F-terminated amorphous HfO2 (6.7 F nm⁻²), reaction MoO2Cl2 → MoO2Cl* + Cl* (with one of the surface's O pulled off it and onto the Mo in the product's settled form), 1.19 nm² periodic slab, gas held at 10 Pa by transition-state theory on r2SCAN+rVV10 (remark: this method missed its lab check on sticking probabilities; includes a rearrangement of the surface; one patch of a glass that a learned potential made; the slab has a lower form) -> Arrhenius E_a of the reaction from the adsorbed state at 250 °C 0.57 eV, log₁₀ of the Arrhenius prefactor for the surface reaction starting from the adsorbed state, in s⁻¹, at 250 °C 12.9, log10[k(250 °C)/s⁻¹] for the adsorbed precursor state reacting 7.5, log₁₀ of the forward reaction rate per surface site (s⁻¹) at 250 °C, back reaction ignored 4.2
bare TiN(100), reaction Ru(tmm)(CO)3 → Ru(tmm)(CO)2* + CO* (Ru(tmm)(CO)3 = tricarbonyl(trimethylenemethane)ruthenium) at a full inhibitor layer of 1-octanethiol (bound by OctSH → C8H17S* + ½ H2; 5.6 per nm²), less one molecule per cell,, 1.78 nm² cell, gas at 10 Pa by transition-state theory on optB88-vdW//r2SCAN+rVV10 (remark: not checked against measurements; a higher saddle may lie on the way; from a constrained structure, not a true saddle; its electronic state is in doubt; the reference layer relaxed to a lower form; with estimated vibrations) -> Arrhenius E_a of the reaction from the adsorbed state at 250 °C 2.60 eV, log10[k(250 °C)/s⁻¹] for the adsorbed precursor state reacting -13.8, log₁₀ of the forward reaction rate per surface site (s⁻¹) at 250 °C, back reaction ignored -22.2